Calculated properties

compound; space group; system; theory; remark; result
Mo(110) (bare) against a-Si₃N₄ terminated by NH₂ at 4.3 per nm² and NH at 4.3 per nm²; -; "initial uptake of Mo(CO)6 after the inhibitor butylamine (100 Pa; a full layer wherever it stays), precursor at 10 Pa"; transition-state theory on rev-vdW-DF2//r2SCAN+rVV10 (no better than guessing on published processes); "this method missed its lab check on sticking probabilities; first steps on ideal surfaces, not a film's selectivity; one patch of a glass that a learned potential made; the slab has a lower form; this approach missed its lab check on selectivity; uptake on Si3N4 may be too low"; log10 of the uptake rate on Mo(110) over that on Si3N4 (150 °C) -33.9
aqueous cleavage of the Si-O bond of Si(CH2NH2)(OH)2-OSiH3 (a cluster model of a low-k film or a silane's monolayer) by acid hydrolysis with H3O⁺; -; 3 further explicit waters, etchant at 1 mol/L, associative path; B3LYP-D4/C-PCM; this method missed its lab check; Gibbs energy rise at 25 °C (between the two points that set ωB97M-V's barrier) 85.3 kJ/mol
Mo; Im3̄m, No. 229; substitutional Sc on the Mo site at the 1/2⟨111⟩ screw dislocation, Burgers vector 1/2⟨111⟩, line along ⟨111⟩, one defect per 8.1 Å of line; GGA-PBEsol; -; "distance from Sc to its nearest atom (at the core) 2.69 Å; Löwdin charge of Sc (at the core) 0.16 e; distance of its best site from the core's centre 1.6 Å; excess Voronoi volume of its best site in the clean core 3.3 %"
the gas-phase dissociative ionization e⁻ + MeOCH2CH2OMe → CH3OCH2CH2⁺ (rearranged) + OCH3 + 2 e⁻; -; parent molecule: 1,2-dimethoxyethane; ωB97M-V//ωB97X-D3(BJ); -; thermochemical threshold energy at 0 K 9.42 eV
initially bare m-ZrO₂(1̄11) after substitution of 1.5 O/nm² by 2 Br per O removed; -; 1.33 nm² cell; r2SCAN+rVV10; from a provisional projection; "mean Br-Zr ICOHP (added Br bonded to 2 Zr) -2.50 eV; mean Br-Zr bond order ICOBI (added Br bonded to 2 Zr) 0.45"
amorphous InGaZnO₄ (a-InGaZnO₄); -; Zn atom (bonded to 4 O at 1.92 to 2.15 Å), defect-free, quenched sample 1; LAK on r2SCAN geometries; "such values missed their lab check; a learned potential made the glass; the sign means little, as η is near 1"; quadrupole coupling C_Q of ⁶⁷Zn 27.1 MHz
elementary step CCC(ads) → C2(ads) + C(ads) on tetragonal MoSi₂(112) with Si termination; -; -; optB88-vdW//rev-vdW-DF2; "the same calculation in rev-vdW-DF2 missed its lab check; the surface itself rearranges"; activation barrier from the adsorbed reactant 1.78 eV
gas-phase reaction MoO2F2 → MoO2F + F; -; -; optB88-vdW//PBE0-D3(BJ); -; reaction enthalpy at 298 K 580.7 kJ/mol
amorphous HfO₂ with a surface OH density of 6.7 nm⁻²; -; "surface O atom (bonded to 3 Hf; 3.9 Å below the adsorbate-free surface's top heavy atom) beside intact adsorbed ZrCp(NMe2)3, coverage 0.84 per nm²"; r2SCAN ΔSCF on r2SCAN+rVV10 geometries; "its lab check passed, but had no case like this; one small patch, and a learned potential made the glass; a bond of the surface opens"; "core-level O 1s binding energy (from the vacuum level of the adsorbate-free surface, calibrated to one measured line) 534.24 eV; core-level O 1s binding-energy shift (relative to the substrate's own line) -0.11 eV; initial-state part of the O 1s shift (relative to the substrate's own line) -0.16 eV; final-state (screening) part of the O 1s shift (relative to the substrate's own line) 0.05 eV"
BaNi₂Ge₂; I4/mmm, No. 139; r2SCAN structure; r2SCAN + Boltzmann transport with a constant mean free path; not checked against measurements; "transverse orbital magnetoresistance Δρ/ρ (averaged over three axes, with field times mean free path at 100 T nm) 0.93 %; transverse orbital magnetoresistance Δρ/ρ (averaged over three axes, with field times mean free path at 1000 T nm) 25 %; longitudinal orbital magnetoresistance Δρ/ρ (averaged over three axes, with field times mean free path at 100 T nm) 0.36 %; longitudinal orbital magnetoresistance Δρ/ρ (averaged over three axes, with field times mean free path at 1000 T nm) 5.9 %"
the gas-phase dissociative ionization e⁻ + W(C6H6)(CO)2 → W(C6H6)(CO) + CO⁺ + 2 e⁻; -; -; B2GP-PLYP-D3(BJ)//ωB97X-D3(BJ); not checked against measurements; thermochemical threshold energy at 0 K 16.59 eV
polar Pca2₁ phase of HfO₂ with 3.12 cat.% Ba and compensating vacancies on 1.56% of O sites; -; (001) film at -2% biaxial strain, one quasi-random Hf31BaO63 cell, uniform polarization reversal with oxygen crossing the cation planes, through Pbcm; LDA; "the same calculation in r2SCAN+rVV10 missed its lab check; real films switch at far lower fields"; "intrinsic coercive field from the path's steepest slope (forward) 23.8 MV/cm; intrinsic coercive field from the path's steepest slope (backward) 21.1 MV/cm"
fifth intermediate in the aqueous cleavage of the Si-N bond of Si(NH2)F2-NH2 (a cluster model of silicon nitride) by H3PO4; -; "3 further explicit waters, etchant at 1 mol/L, associative path; at this point: adduct"; B3LYP-D4/C-PCM; -; Si-N distance (bond to the leaving group) 1.916 Å
rutile-based superlattice of TiO₂ and SiO₂ layered parallel to the (101) plane; -; 1 and 3 cation planes in turn, stress-free, space group P21, the ideal rutile cell's axes; PBEsol on r2SCAN+rVV10 geometries; not checked against measurements; "mean Born effective charge of Ti along a 5.87 e; mean Born effective charge of Ti along b 6.23 e; mean Born effective charge of Ti along c 5.04 e; mean Born effective charge of Si along a 3.95 e; mean Born effective charge of Si along b 3.89 e; mean Born effective charge of Si along c 4.64 e"
Pt; Fm3̄m, No. 225; Au on a lattice site (AuPt); GGA-PBEsol; this method missed its lab check; "relaxation volume 1.8 Å³; slope of the formation energy with tensile biaxial strain in the (111) plane -25 meV/%; slope of the formation energy with tensile strain under uniaxial stress along [100] -6 meV/%"
bare ruthenium(0001) versus amorphous HfO₂, OH coverage 6.7 nm⁻²; -; initial uptake of (1-ethyl-1,4-cyclohexadiene)(ethylbenzene)ruthenium with no inhibitor, precursor at 10 Pa; transition-state theory on rev-vdW-DF2//r2SCAN+rVV10 (no better than guessing on published processes); "this method missed its lab check on sticking probabilities; first steps on ideal surfaces, not a film's selectivity; one patch of a glass that a learned potential made; the limits are for a further step that takes 1 s or no time; this approach missed its lab check on selectivity; uptake on HfO2 may be too low; uptake on Ru(0001) may be too high"; "lower limit of log10 of the uptake rate on Ru(0001) over that on HfO2 (150 °C) 11.0; lower limit of log10 of the uptake rate on Ru(0001) over that on HfO2 (250 °C) 10.2; lower limit of log10 of the uptake rate on Ru(0001) over that on HfO2 (350 °C) 9.6; upper limit of log10 of the uptake rate on Ru(0001) over that on HfO2 (150 °C) 14.1; upper limit of log10 of the uptake rate on Ru(0001) over that on HfO2 (250 °C) 15.3; upper limit of log10 of the uptake rate on Ru(0001) over that on HfO2 (350 °C) 16.1"
sublimation Ga3(C6H14Sb)3(Me)6(s) → Ga3(C6H14Sb)3(Me)6(g) (C6H14Sb has SMILES C[CH](C)[Sb-][CH](C)C); -; molecular crystal, space group P21/c, 4 formula units per primitive cell; PBE0-D4//rev-vdW-DF2; the same calculation in rev-vdW-DF2 missed its lab check on differences between like compounds; "static sublimation energy (no vibrations) 141.9 kJ/mol; sublimation enthalpy at 298 K (estimated as the static energy minus 2RT) 136.9 kJ/mol; D4 dispersion part of the static sublimation energy 164.6 kJ/mol"
aqueous ligand substitution [Ti(OH)₄(H₂O)₂] + H₄SiO₄ → [Ti(H₃SiO₄)(OH)₃(H₂O)₂] + H₂O; -; ligand, in any protonation state: silicate; ωB97M-V/SMD//B3LYP-D4 with no outer waters; not checked against measurements, and ωB97M-V/SMD's mean absolute error on binding constants is 8.1 log units; "log10 of the equilibrium constant at 25 °C 3.7; standard Gibbs energy of reaction at 25 °C -20.9 kJ/mol"
gas-phase dissociative electron attachment e⁻ + RhCp(CO) → Rh(CO)⁻ + Cp; -; -; PBE0-D3(BJ)//ωB97X-D3(BJ); "not checked against measurements; a ground state's spin is unsure"; thermochemical threshold energy at 0 K 1.73 eV
skutterudite BaPt₄Ge₁₂; -; r2SCAN structure; r2SCAN+SOC + Boltzmann transport with a constant mean free path; the same calculation in r2SCAN missed its lab check; "apparent carrier density from the size of the mean Hall coefficient at 295 K 1.48 ×10²² cm⁻³; Hall mobility at 295 K per nm of mean free path 1.94 cm²/(V s)"
reaction Ta(N(CH3)2)3(NH3)* → Ta(N(CH3)2)3* + NH3* on N-terminated ε-TaN(10-11); -; -; rev-vdW-DF2; this method puts whole depositions too far uphill; reaction energy (each species adsorbed separately) -1.02 eV
SiC; P6₃mc, No. 186; one Ga atom replacing one Si atom at the (0001)-plane stacking fault SF(4,1), 4H polytype, Zhdanov numbers counted towards the Si face, charge -1, relative to its hexagonal site in the bulk on the polar fault's lower-energy side; PBEsol on rescaled r2SCAN geometries (VASP); "not checked against measurements; uncertain by about 0.005 eV from the potential step across the fault"; "site energy (0.3 Å from the fault's middle towards the cation face, in cubic stacking) 0.021 eV; site energy (2.2 Å from the fault's middle towards the anion face, in cubic stacking) 0.087 eV; site energy (2.8 Å from the fault's middle towards the cation face, in hexagonal stacking) -0.060 eV"
gaseous WH6; -; name: tungsten hexahydride; ωB97M-V without VV10//ωB97X-D3(BJ); not checked against measurements; mean static electronic polarizability 7.26 Å³
H-doped 180° (100) domain wall (H on the O site) in the polar orthorhombic Pca2_1 phase of HfO₂; -; with the tetragonal pattern reversed and the polar layers in register, charge +1, defect at (0.25, 0.75, 0.25) of the non-polar parent's cell, 3-fold O site, one defect per 51 Å² of wall, wall moving with oxygen crossing the cation plane; HSE06 on r2SCAN+rVV10 geometries; not checked against measurements; barrier for the same area of wall without the defect 0.097 eV